When cubic NiRbCs2Cl6 (Fm-3m) is calculated with r2SCAN+U+rVV10, the magnetization is 0.038 T and the spin polarization at E_F is 100 %. When trigonal Al8La3Ca (P3m1) is calculated with r²SCAN, the unscreened intraband plasma energy is 3.02 eV, the lowest bulk plasmon energy is 13.08 eV, the −ε_1/ε_2 at 633 nm is 0.15, the solar energy absorption of an opaque layer is 36 %, the luminous transmittance T_lum for a 10 nm thin film is 16 % and the width of the hyperbolic region is 0.00 eV. When monoclinic Ga2Tl3LiI6 (C2/m) is calculated with r2SCAN+rVV10, the ΔE_f is -0.66 eV/atom. When tetragonal AlPd4MgSc2 (P4/mmm) is calculated with r²SCAN, the ρλ along the worst axis is 9.68 ×10⁻¹⁶ Ω m². We ran r²SCAN on tetragonal PtV2Ta (P4_2/mmc) and found that its 5d-projected local density of states at the Fermi level per eV per tantalum atom is 0.48, its 3d-projected local density of states at the Fermi level per eV per vanadium atom is 1.11 and its 5d-projected local density of states at the Fermi level per eV per platinum atom is 0.34. We ran r2SCAN+rVV10 on BaCaSe2 (P63/mmc) and found that its electric field gradient V_zz at Ba is -9.59 ×10²¹ V/m², its asymmetry parameter η of the Ba EFG tensor is 0.00, its abs(C_Q) for Ba is 54.7 MHz, its position of the highest-frequency peak in the barium NQR spectrum is 27.4 MHz, its electric field gradient V_zz at Ca is 0.43 ×10²¹ V/m² and its asymmetry parameter η of the Ca EFG tensor is 0.00. We ran r²SCAN on MoB (I41/amd) and found that its C11 is 583 GPa, its C12 is 202 GPa, its C13 is 196 GPa, its C33 is 580 GPa, its C44 is 226 GPa and its C66 is 255 GPa. We ran r²SCAN on monoclinic AgCuCa3 (P2_1/m) and found that its modulus of elasticity in shear is 13.1 GPa, its Young's modulus (Y) is 34.6 GPa, its ν is 0.32, its ρ is 3.47 g cm⁻³, its hydrostatic bulk modulus is 31.2 GPa and its universal elastic anisotropy index is 1.5. When monoclinic Cu3SrSb2 (C2/m) is calculated with r²SCAN, the plasma frequency is 3.18 eV, the root-mean-square Fermi velocity is 5.78 ×10⁵ m/s, the resistivity–mean free path product (ρλ) is 29.8 ×10⁻¹⁶ Ω m², the lowest plasma frequency ω_p is 1.92 eV, the plasma frequency along the direction where it is highest is 3.91 eV and the electrical resistivity times electron mean free path (ρ·λ) for transport along the best axis is 20.0 ×10⁻¹⁶ Ω m². When orthorhombic HfSi2 (Fddd) is calculated with r²SCAN, the real part ε_1 of the complex permittivity for 633 nm light is 6.8 and the ε_2 at 633 nm is 22. When orthorhombic Na4NiP2O7F2 (Imma) is calculated with HSE, the calculated min. direct gap is 6.08 eV. We ran r²SCAN on orthorhombic IrSc2BiO8 (Cmmm) and found that its average volume per atom is 12.2 Å³ per atom.